DFT results

* Nb2TeSe3 (#156): HISS average DOS within approximately ±0.2 eV of the Fermi level 0.758 states/eV per atom
* InAu2Sb (R-3m), +2.4% uniaxial strain along [1-100]: DFT (LDA) (remark: doubtful: it relaxed to a cell whose proportions differ from the given one's by over 8%) calculated energy gap 0.00 eV
* Ag3Au2Sn (C2): MACE-MPA-0 (machine-learned potential) G_H 18.09 GPa, E_Hill 50.47 GPa, ω_max(Γ) of the simulation cell 132.1 cm-1, enthalpy of mixing ΔH_mix from the R32 end members Au5Sn and Ag5Sn -33.51 meV atom⁻¹, polycrystalline Poisson's ratio ν (Hill average) 0.395, longitudinal sound velocity v_l (polycrystalline) 2.920 km s⁻¹
* BiInY6O2 (#225), uniaxially strained by +1% along [110]: DFT-r2SCAN volume per atom 22.0 Å3/atom